First-principles data

According to HISS, rhombohedral Al2N5Sc2Y (R3m) ((0001) in-plane biaxial strain of +3%) has a computed lowest direct bandgap of 3.063 eV, a ΔE vs. the undeformed cell of 31.07 meV/atom and an average in-plane stress (σxx + σyy)/2 (tensile > 0) of 14.89 GPa.

At the r²SCAN+SOC level, tetragonal RhSi3Sr (I4mm) shows a N(E) within ~0.2 eV of EF of 0.356 states/eV per atom.